Calculated properties

compound  symmetry  system  theory  result
theta-Al2O3  C2/m  Ga on Al's site next to a vacancy of O, charge -1, spin 1/2, on the Al site with 4 O at a mean 1.77 Å and the O site with 3 Al at a mean 1.79 Å, about C1 symmetry  PBEsol on HSE06 geometries  N↑ − N↓ summed over all Al atoms 0.48 electrons; N↑ − N↓ summed over all Ga atoms 0.16 electrons; N↑ − N↓ summed over all O atoms 0.36 electrons
wurtzite aluminum nitride  -  $\mathrm{C_{N}}$-$\mathrm{Li_{Al}}$, q = -2, S = 1/2, approximately C_3v symmetry  DD-PBE0 on HSE06 geometries  N↑ − N↓ summed over all Al atoms 0.07 electrons; N↑ − N↓ summed over all C atoms 0.69 electrons; N↑ − N↓ summed over all Li atoms 0.08 electrons; N↑ − N↓ summed over all N atoms 0.16 electrons